Task: estimate the HSE06 ΔSCF on r2SCAN+rVV10 geometries result for a Cl atom (in Cl4HOSi2; bonded to Si; one of 4 alike) of the adsorbed product of the step O-Si(SiCl3)Cl2* + H2O → O-Si(SiCl3)Cl(OH)* + HCl (earlier: Si2Cl6 binds at O-H and loses Cl as HCl; SiCl3 = trichlorosilyl) on amorphous InGaZnO4 bearing 6.9 OH groups per square nanometer (at a coverage of 0.86/nm²) (remark: not checked against measurements; one small patch, and a learned potential made the glass; the surface is metastable, as it has a lower form; the product may have lower forms).
Answer: ΔBE(Cl 2p3/2) vs. Cl bonded to Si in Si2Cl6(g) -1.27 eV

Task: estimate the RPBE result for an Ag-vacancy complex in Cu (in the lowest-energy configuration along its migration path) (remark: the same calculation in PBEsol missed its lab check).
Answer: defect relaxation volume 2.4 Å³

Task: estimate the PBE0-D3(BJ)//ωB97X-D3(BJ) result for the gas-phase dissociative electron attachment e⁻ + IrCp(NMe3) → Ir(NMe3) + Cp⁻ (remark: not checked against measurements).
Answer: 0 K thermochemical threshold energy 1.77 eV

Task: estimate the r2SCAN on r2SCAN+rVV10 geometries result for an O atom (bonded to C, and to Ru of the surface; one of 3 alike) of intact adsorbed tricarbonyl(1,3-cyclohexadiene)ruthenium on clean (110)-oriented RuAl surface (at a coverage of 1.00/nm²).
Answer: initial-state Bader charge of O (no core hole) -1.14 e, Bader charge on O in the core-hole state, including the charge of the hole -0.76 e, core-hole-induced increase in the adsorbate's Bader electron count (overestimates CT) 0.89 and highest minus lowest initial-state O 1s core-level shift (CLS) among like atoms 0.07 eV